At the PBEsol+DMFT at 600 K with a fixed double counting level, Ti2Fe2Sn (space group P4/mbm) (double counting: fixed, kelvin: 600) shows a relative DMFT spectral weight of the magnetic ions at the poorer gap edge (taken as 0 for no gap or a gap set by a wide band) of 0.0 %.
According to r2SCANh, Ag2PS3 (space group P-31m) has a magnetic moment of 0.00 Bohr magnetons per atom.
At the DFT-HSE06 level, Ga2SnTeSe2 (space group P3m1) shows a calculated direct band gap of 0.87 eV.
According to r2SCAN+U+rVV10, MnInCl3 (space group Pm-3m) has a magnetic moment of 0.00 Bohr magnetons per atom.